DFT (r2SCAN) run on La4Rh (space group Pm) finished: resistivity times mean free path along worst axis = 38.2 ×10⁻¹⁶ Ω m², spin polarisation of current = 3 %
DFT (r2SCAN) run on BaCaAg2 (space group P4/mmm) finished: resistivity times mean free path along worst axis = 15.5 ×10⁻¹⁶ Ω m²